Computed values

Q: What does r2SCAN meta-GGA give for LuAg5 in C2/m?
A: The bulk modulus is 93 GPa.